| compound | space group | system | method | result |
|---|---|---|---|---|
| AuYBa<sub>2</sub>O<sub>6</sub> | Fm-3m | - | DFT (r2SCAN) | hole effective mass in the heaviest direction 4.69 mₑ; splitting between the top two valence bands at the VBM 0.00 eV; smallest vertical gap to the next band up among states near the conduction band edge 0.00 eV; minimum energy spacing between the highest and second-highest valence bands near the band edge 0.00 eV |
| PbAu<sub>4</sub> | I4/m | element: Au | r2SCAN, with a core hole | average Au 4f7/2 core-electron binding energy (CEBE) in the core-hole approach 84.01 eV; span of 4f7/2 XPS binding energies over all gold sites 0.00 eV |
| Tl2Mo2O7 | C2/c | - | r2SCAN+rVV10 | magnetic moment 0.00 μB/atom |
| Cd<sub>2</sub>Pd<sub>2</sub>Sr | Pnma | - | DFT (r2SCAN) | formation energy -0.51 eV per atom |